1. cubic Sr3AsBr3 (#221), selenium at the bromine position: the study of a defect (r²SCAN, along one configuration coordinate) width of the acceptor-related luminescence band at room temperature 0.30 eV, total Huang-Rhys (HR) factor of the defect centre 16.8
2. triclinic Li5Ba6Cu5CdGe4Si2S24 (#1), phosphorus at the sulfur position: DFT (r2SCAN) width of the acceptor-related luminescence band at room temperature 0.29 eV